Calculated properties

* monoclinic HgPbTe$_2$ (C2/m), (010) in-plane biaxial strain of -2.4%: LDA (VWN)+SOC average DOS within approximately ±0.4 eV of the Fermi level 0.391 states/eV per atom
* orthorhombic Mn$_3$N$_2$Sc$_8$Sn (Amm2), in the Sc$_8$SnGe$_3$N$_2$ lattice: HSE06 hybrid DFT average DOS within approximately ±0.4 eV of the Fermi level 0.511 states/eV per atom, spin polarisation of the electronic states near the Fermi level -7.01 %, maximum local spin moment 4.323 μB
* cubic CdSb$_2$ (Pa-3): r2SCAN meta-GGA average DOS within approximately ±0.4 eV of the Fermi level 0.591 states/eV per atom, relative energy vs. the I4122 polymorph 198.7 meV/atom
* tetragonal HgInPd$_{10}$Se$_2$ (I4/mmm), +2% biaxial strain in (001), no Poisson relaxation: OFR2 average DOS within approximately ±0.4 eV of the Fermi level 0.404 states/eV per atom
* trigonal BaCa$_2$CuO$_8$Si$_2$ (P-3m1): revTPSS average DOS within approximately ±0.4 eV of the Fermi level 0.178 states/eV per atom, spin polarisation of the electronic states near the Fermi level -99.76 %, maximum local spin moment 0.715 μB
* C10H8Br2F2Sb2Pd (P-1): DFT-LDA average DOS within approximately ±0.4 eV of the Fermi level 0.161 states/eV per atom
* Hf4MoGa (P4/mcc), on the lattice of Hf4FeGa: HISS+SOC average DOS within approximately ±0.4 eV of the Fermi level 0.756 states/eV per atom
* tetragonal BaO$_6$Sb$_4$ (P4/mmm): DFT (PBEsol) average DOS within approximately ±0.4 eV of the Fermi level 0.138 states/eV per atom
* Ca3Mn2O7 (I4/mmm): DFT (PBEsol) (remark: not the ground state) average DOS within approximately ±0.4 eV of the Fermi level 0.340 states/eV per atom, spin polarisation of the electronic states near the Fermi level 89.99 %, maximum local spin moment 2.390 μB
* orthorhombic MoNbReSe$_8$W (Pmm2), (010) in-plane biaxial strain of +1.5%: HSE12 average DOS within approximately ±0.4 eV of the Fermi level 0.234 states/eV per atom
* orthorhombic ordered RhAl$_{1.5}$In$_{1.5}$ (Pmc2$_1$), under an applied pressure of 6 GPa: r2SCAN meta-GGA average DOS within approximately ±0.4 eV of the Fermi level 0.326 states/eV per atom
* orthorhombic Ca$_4$Ir$_2$N$_4$NiPt (Fmmm): BLYP average DOS within approximately ±0.4 eV of the Fermi level 0.369 states/eV per atom
* orthorhombic MnPt$_2$ (Pnma): DFT (PBEsol) average DOS within approximately ±0.4 eV of the Fermi level 0.705 states/eV per atom, maximum local spin moment 3.516 μB
* orthorhombic Pt$_6$Ti$_5$W (Cmmm), in the WRu$_6$Ti$_5$ lattice: HSE06 hybrid DFT average DOS within approximately ±0.4 eV of the Fermi level 0.609 states/eV per atom
* Ti3C2O (C2/m): r2SCAN meta-GGA average DOS within approximately ±0.4 eV of the Fermi level 0.332 states/eV per atom, isotropic shear modulus μ (Hill approximation) 175.3 GPa, Young's modulus (Voigt–Reuss–Hill average) 426.1 GPa, VRH Poisson's ratio 0.215, isotropic aggregate V$_P$ 9.757 km/s, shear sound speed (polycrystalline) 5.879 km/s
* orthorhombic AsCu$_3$Se$_4$ (Fmm2): DFT (PBEsol) average DOS within approximately ±0.4 eV of the Fermi level 0.397 states/eV per atom
* W5Mo7 (P2/m), +1% biaxial strain in the (001) plane: r2SCAN meta-GGA (remark: doubtful) average DOS within approximately ±0.4 eV of the Fermi level 0.502 states/eV per atom
* URuGa5 (No. 123): PBEsol+SOC average DOS within approximately ±0.4 eV of the Fermi level 0.852 states/eV per atom, maximum local spin moment 1.293 μB, largest single-atom μ$_{orb}$ (magnitude) 1.416 μB
* L12 PtNi3 (Pm-3m), spins alternating (111) planes: BLYP+SOC average DOS within approximately ±0.4 eV of the Fermi level 1.949 states/eV per atom, maximum local spin moment 0.002 μB
* orthorhombic BiPt$_3$Sb$_2$ (Cmcm): SOGGA11 average DOS within approximately ±0.4 eV of the Fermi level 0.451 states/eV per atom
* orthorhombic Al$_5$Cu$_6$Ta (Cmmm), (001) in-plane biaxial strain of +1.6%: r²SCAN+SOC average DOS within approximately ±0.4 eV of the Fermi level 0.374 states/eV per atom, strain-induced change in total energy 1.649 meV/atom, ⟨σ$_∥$⟩ (tension positive) 0.981 GPa
* trigonal Mn$_3$NbZn$_8$ (P3m1), under an applied pressure of 10 GPa: DFT (PBEsol) average DOS within approximately ±0.4 eV of the Fermi level 0.562 states/eV per atom, spin polarisation of the electronic states near the Fermi level -31.05 %, maximum local spin moment 3.053 μB
* orthorhombic CrMnO$_8$Sb$_2$ (Cmmm), under +1.5% shear between [010] and [100]: optPBE-vdW average DOS within approximately ±0.4 eV of the Fermi level 0.192 states/eV per atom, spin polarisation of the electronic states near the Fermi level 55.79 %, maximum local spin moment 3.510 μB
* orthorhombic CaCuP (Amm2): DFT-LDA average DOS within approximately ±0.4 eV of the Fermi level 0.252 states/eV per atom